DFT results

formula, symmetry, method, result
Pt₃Pa, P6₃/mmc, r2SCAN, absorption of a small sphere in water (400 to 700 nm) 9.0 μm²/μm³; absorption of a small sphere in water (700 to 1350 nm) 3.1 μm²/μm³
AlCuSr, P4/nmm, r2SCAN, shear modulus 15.5 GPa; Young's modulus 36.8 GPa; Poisson ratio 0.19; density 4.01 g/cm³; hydrostatic bulk modulus 9.9 GPa; universal anisotropy index 9.9
Re3S4Br, P21/c, r2SCAN, elastic constant (C11) 117 GPa; elastic constant (C12) 9.2 GPa; elastic constant (C13) 5.2 GPa; elastic constant (C22) 32.9 GPa; elastic constant (C23) 13.4 GPa; elastic constant (C33) 19.7 GPa
quadruple perovskite Fe₄Cu₃TmO₁₂, Im3̄, r2SCAN+U, bulk modulus 213 GPa
CuYO₃, Pbcm, r2SCAN, bulk over shear modulus 2.14; longitudinal sound speed 6.54 km/s; transverse sound speed 3.51 km/s; mean sound speed 3.92 km/s; Debye temperature 509 K; minimum lattice thermal conductivity 1.4 W/(m K)
Zn₂HgCl₆, C2/c, r2SCAN+rVV10, mean Bader charge (Hg) 0.94 e; mean Bader charge (Zn) 1.18 e; mean Bader charge (Cl) -0.55 e
LaRbTe₄, P4/nbm, r2SCAN+rVV10, "electrons per atom (filled shells, Rb 4p) 6.0; band centre from the valence band top (filled shells, Rb 4p) -11.53 eV; electrons per atom (filled shells, La 5d) 1.9; electrons per atom (filled shells, La 4f) 0.2; band centre from the valence band top (filled shells, La 4f) -1.60 eV; electrons per atom (filled shells, Te 5s) 1.8"
V₄CrSe₈, F4̄3m, r2SCAN, formation energy -0.87 eV per atom
ThRb₂I₂Cl₄, I4/mmm, r2SCAN+rVV10 shifted to the HSE06 gap, onset of direct absorption at 1 per μm 5.25 eV; calculated onset above band gap 0.21 eV; onset of direct absorption at 10 per μm 5.34 eV; direct absorption at 589 nm 0.00 per μm; efficiency of an ideal solar cell 0.5 μm thick by direct absorption 0.0 %
MoW₃Nb₂, Cmmm, r2SCAN, colour CIELAB (L*) 80; colour CIELAB (a*) 2; colour CIELAB (b*) 1; colour CIELAB (C*) 2
CeLi₂SbSe₄, I4̄m2, r2SCAN, volume 24.4 Å³ per atom
BaTaP₂O₈, C2/m, r2SCAN, Neel temperature 8.1 K; mean field temperature 58 K; Curie Weiss temperature -57 K; magnon bandwidth 30 meV; fastest magnon speed 23 km/s
Ba2Ca3Ag2, C2/m, r2SCAN, plasma frequency 2.26 eV; rms Fermi velocity 3.18 ×10⁵ m/s; resistivity times mean free path 33.1 ×10⁻¹⁶ Ω m²; lowest plasma frequency 2.22 eV; highest plasma frequency 2.33 eV; resistivity times mean free path along best axis 30.6 ×10⁻¹⁶ Ω m²
NpSc₂Rb₃S₆, C2/m, r2SCAN+rVV10 shifted to the HSE06 gap, refractive index at 589 nm (perpendicular to the ab plane) 2.27; refractive index at 589 nm (along b) 2.65; refractive index at 589 nm (along a) 2.96
Al₈Zn₃Mg₃, Immm, r2SCAN, colour CIELAB (L*) 92; colour CIELAB (a*) -1; colour CIELAB (b*) -1; colour CIELAB (C*) 2
ScRuCuZn, Pmmm, r2SCAN, mean Bader basin volume (Sc) 9.7 Å³; mean Bader basin volume (Ru) 19.5 Å³; mean Bader basin volume (Cu) 14.9 Å³; mean Bader basin volume (Zn) 13.7 Å³
Ag₃Ni₂La₄, P2/m, r2SCAN, unscreened plasma energy of free electrons 3.21 eV; least unscreened plasma energy over polarisations 2.58 eV; lowest plasmon 10.81 eV; plasmonic quality −ε1/ε2 at 633 nm 0.28; sunlight absorbed by an opaque piece 40 %; daylight through a 10 nm film 31 %
AlRhLa₃, C2/m, r2SCAN, unscreened plasma energy of free electrons 2.49 eV; least unscreened plasma energy over polarisations 2.26 eV; lowest plasmon 10.94 eV; plasmonic quality −ε1/ε2 at 633 nm 0.16; sunlight absorbed by an opaque piece 40 %; daylight through a 10 nm film 23 %
CaRuSn2, Cmcm, r2SCAN, calculated band gap with spin-orbit coupling 0.00 eV
Al₃Au₇Ca₂, P2/m, r2SCAN, resistivity times mean free path along worst axis 17.2 ×10⁻¹⁶ Ω m²
AuCs₄Se, I4₁/amd, r2SCAN, mean Bader basin volume (Cs) 48.4 Å³; mean Bader basin volume (Au) 63.9 Å³; mean Bader basin volume (Se) 55.1 Å³
InMg₂La, F4̄3m, r2SCAN, volume 26.2 Å³ per atom
BaPoO₃, P2₁/m, r2SCAN, volume 19.2 Å³ per atom
Mn2Nb3VO12, Pc, HSE06, sizes of the largest moments within atomic spheres (Mn) 4.20 μB; sizes of the largest moments within atomic spheres (V) 0.14 μB